- Ba2Pt3ZnSn4 (P-4m2): r2SCAN meta-GGA density of electronic states at ε_F 0.45 per eV per atom
- AlIrRhMn (F4̄3m): r2SCAN meta-GGA CIELAB lightness L* 77, redness (a*) -1, CIELAB b* (+ yellow, − blue) 2, CIELAB chroma C* 3
- FeWN2 (P63/mmc): r2SCAN meta-GGA size of the N NMR quadrupolar coupling C_Q 0.228 MHz, highest pure quadrupole resonance frequency of nitrogen 0.171 MHz
- 2H-NbSe₂: r²SCAN+rVV10 density of electronic states at ε_F 0.33 per eV per atom
- Cu6GaO8 (Fm-3m): r2SCAN meta-GGA Weiss constant θ -152 K
- Ru₂MoMg (Fm3̄m): r2SCAN meta-GGA shortest Mg–Ru bond length 2.66 angstrom, shortest Mo–Ru bond length 2.66 angstrom
- CsTm(SeO3)Cl2 (P21/c): r2SCAN meta-GGA single-crystal elastic constant C44 4.5 GPa, single-crystal elastic constant C55 7.5 GPa, single-crystal elastic constant C66 16.0 GPa, single-crystal elastic constant C15 0.4 GPa, single-crystal elastic constant C25 1.3 GPa, single-crystal elastic constant C35 4.5 GPa
- Al₅Mn₂Zr (I4/mmm): r2SCAN meta-GGA log-log slope of magnetic moment versus volume 1.56, bulk modulus −V(∂P/∂V) 99.7 GPa
- YCoCuGe2 (I-4m2): r2SCAN meta-GGA reflectance at 450 nm 45 %, reflectance at 550 nm 45 %, reflectance at 633 nm 52 %, reflectance at 650 nm 53 %
- InMgCuTe₃ (Cm): r²SCAN+rVV10 energy offset between the first and second valence bands 0.04 eV
- Co₄MgSc (F4̄3m): r2SCAN meta-GGA avg. Bader vol. (Sc) 10.8 Å^3, avg. Bader vol. (Mg) 5.6 Å^3, avg. Bader vol. (Co) 16.1 Å^3
- MgVP2O7 (P-1): r²SCAN with spin–orbit coupling magnetocrystalline anisotropy K 0.019 MJ/m³, MCA energy 0.014 meV per magnetic atom, spin-only saturation magnetization μ₀M_s 0.29 T
- Ga₂AgY₅ (I4/mcm): r2SCAN meta-GGA unscreened Drude plasma energy 1.64 eV, energy of the lowest-lying plasmon 12.85 eV, −ε′/ε″ (633 nm) 0.74, percentage of solar radiation absorbed by an opaque slab 42 %, T_lum (film thickness 10 nm) 45 %, spectral width of the hyperbolic regime 0.00 eV
- HgLiNaTe₂ (C2/m): r²SCAN+rVV10 size of the Li NMR quadrupolar coupling C_Q 0.046 MHz, highest pure quadrupole resonance frequency of lithium 0.027 MHz
- GaAgRhLa₂ (P2₁/m): r2SCAN meta-GGA spectral width of the hyperbolic regime 0.00 eV, mean ε2 over 800–2500 nm (interband only, no Drude term) 41
- AmPdBa₂O₆ (Fm3̄m): r2SCAN meta-GGA magnetic moment 0.50 μB/atom